HCdOF, (010) film, about 11 Å thick (on the ordered crystal's own axes), with Cl for the outermost F | r2SCAN | ionization energy: 7.7 eV
Ga3AlAsSb3 [Pmm2], Pb substituting for Ga (next to 4 Sb), 1 in 12 | r2SCAN | lattice parameter a: 4.293 Å | unit-cell parameter b: 8.608 Å | cell parameter along the c axis: 6.068 Å | mean dopant–neighbour distance over the 4 closest atoms: 2.900 Å | change in average atomic volume: 2.626 %
GeSi11 [P31m, trigonal] | MGGAC | theoretical largest spacing between adjacent energy levels near the Fermi level: 1.068 eV | theoretical E_LUMO − E_HOMO: 1.068 eV
CaSnSe2 [P4/mmm, tetragonal] | r2SCANh | atomic volume: 27 Å3/atom